When the reactant complex of the gas-phase ligand exchange RhCl3 + BBr3 → RhBrCl2 + BBr2Cl (singlet) is calculated with ωB97X-D3(BJ), the length of the additional Rh-Br bond between the two reactants is 2.63 angstrom, the Mayer bond order of the additional Rh–Br bond between the two reactants is 0.37 and the sum of Hirshfeld atomic charges Σq over the fragment from reactant 1 is -0.37 e.